compound & case & method & remark & electric quadrupole coupling constant C_Q of the O-17 nucleus [MHz] & η$_Q$ \\
\hline
amorphous oxide with a metal composition of In:Ga:Zn = 3:2:1 & O atom (bonded to 1 In and 2 Ga; 3.09 Å from the defect) at an O vacancy holding one H (charge +1; as H on metal; the missing O was bonded to 2 In, 1 Ga and 1 Zn; nearest metals Ga at 1.9 Å, Zn at 2.1 Å, In at 2.3 Å, In at 2.7 Å and In at 3.2 Å) & r2SCAN & such values missed their lab check; a learned potential made the glass & 5.94 & 0.57 \\
amorphous Ga-Zn oxide (Ga:Zn = 5:1) & O atom (neighbours Ga at 1.82 Å (which has 4 O), Ga at 1.95 Å (5 O), Ga at 1.96 Å (4 O); 3.38 Å from the defect) at an O vacancy holding one H (charge -1; as H on metal; the missing O was bonded to 2 Ga and 1 Zn; nearest metals Ga at 1.6 Å, Ga at 1.6 Å, Zn at 2.3 Å, Ga at 2.9 Å and Ga at 3.1 Å) & LAK on r2SCAN geometries & such values missed their lab check; a learned potential made the glass; metals trap two of the electrons & 5.30 & 0.30 \\